{"compound": "monoclinic ZnMnTe2", "space_group": "C2/m", "method": "DFT (LDA)", "DOS near EF (about ±0.4 eV) [states/eV per atom]": 0.403, "largest local magnetic moment (spin contribution) [μB]": 4.401}